methylated amorphous SiO2 (a model of SiOCH), with 2.8 Si-CH3 and 1.4 OH per nm², pivalic acid adsorbed, 1.45 nm² cell by r2SCAN+rVV10 (remark: not checked against measurements; one patch of a glass that a learned potential made; the slab may have a lower form) => molecular adsorption energy (negative if bound) -0.90 eV